First-principles data

Calculations on Sc10Pb4C3 (I4/mmm) with r²SCAN yield a formation energy of -0.8 eV/atom.
Calculations on DyFe2Al2B (P4/mmm) with r²SCAN yield a formation energy of -0.4 eV/atom.
With r²SCAN, we obtain for Rh2Hg2B (Cmcm) a formation energy of -0.1 eV/atom.
With HSE06+D3, we obtain for Au$_2$HgGeTe$_2$Se$_2$ (C2, #5) a formation energy of -0.1 eV/atom.
With r²SCAN, we obtain for SrSiP$_2$ (C2/c, #15) a formation energy of -0.8 eV/atom.
With r²SCAN, we obtain for BaAg3Cd2 (P6/mmm) a formation energy of -0.2 eV/atom.
With r2SCAN+rVV10, we obtain for BeHg$_3$S$_4$ (I$\bar{4}$2m, #121) a formation energy of -0.4 eV/atom.
Calculations on W$_5$Ta (Cmmm, #65) with r²SCAN yield a formation energy of -0.1 eV/atom.
Calculations on BeP$_2$ (beryllium diphosphide) (C2/c, #15) with r2SCAN+rVV10 yield a formation energy of -0.4 eV/atom.
With r²SCAN, we obtain for GaFe$_6$ (C2/m, #12) a formation energy of -0.1 eV/atom.
With r²SCAN, we obtain for Sc$_2$AsSe (P6$_3$/mmc, #194) a formation energy of -1.8 eV/atom.
Calculations on Sc$_3$SbTe$_3$ (I4$_1$32, #214) with r2SCAN+rVV10 yield a formation energy of -1.3 eV/atom.
Calculations on Ti$_3$N (R$\bar{3}$c, #167) with r²SCAN yield a formation energy of -1.1 eV/atom.
Calculations on GaNb$_4$B (P4/mcc, #124) with r²SCAN yield a formation energy of -0.5 eV/atom.
Calculations on ν-dysprosium borate (P$\bar{1}$, #2) with r²SCAN yield a formation energy of -3.4 eV/atom.
Calculations on Al7W8TcO32 (Cm) with r2SCANh yield a formation energy of -2.6 eV/atom.
With r²SCAN, we obtain for MgPdZn (Cmcm) a formation energy of -0.5 eV/atom.
With optB86b-vdW, we obtain for ordered GaPSe$_{3.875}$S$_{0.125}$ (P1, #1) a formation energy of -0.2 eV/atom.
With r²SCAN, we obtain for FeY$_3$Ge$_3$ (C2/m, #12) a formation energy of -0.8 eV/atom.
Calculations on Hf$_8$SnC$_3$N$_{16}$ (P$\bar{3}$m1, #164) with r2SCANh yield a formation energy of -1.1 eV/atom.
Calculations on TaTlO$_4$ (P2/c, #13) with r²SCAN yield a formation energy of -2.2 eV/atom.
With r²SCAN, we obtain for In$_3$CuP$_2$S$_2$ (P$\bar{4}$m2, #115) a formation energy of -0.5 eV/atom.
With r2SCAN+rVV10, we obtain for Th4SiS3 (I4/mmm) a formation energy of -1.8 eV/atom.
With r²SCAN, we obtain for GaFeMn (P6$_3$/mmc, #194) a formation energy of -0.1 eV/atom.
Calculations on In$_2$BaTe$_2$Se$_2$ (F222, #22) with r2SCAN+rVV10 yield a formation energy of -1.1 eV/atom.
With r²SCAN, we obtain for stannite Cu2ZnGeS4 (I-42m) a formation energy of -0.6 eV/atom.
With r²SCAN, we obtain for Cu5Sn7 (I4mm) a formation energy of 0.2 eV/atom.
Calculations on SnLu$_3$O (Pm$\bar{3}$m, #221) with r²SCAN yield a formation energy of -1.4 eV/atom.
Calculations on Mg$_2$Sc$_2$C (R$\bar{3}$m, #166) with r²SCAN yield a formation energy of -0.4 eV/atom.
With r2SCAN+rVV10, we obtain for AuZn$_3$Cd$_8$Te$_{12}$ (P1, #1) a formation energy of -0.4 eV/atom.
With r2SCAN+rVV10, we obtain for SnAgEr (P6$_3$mc, #186) a formation energy of -0.7 eV/atom.
Calculations on Zn$_{16}$SbSe$_{15}$ (Cm, #8) with PBEsol yield a formation energy of -0.6 eV/atom.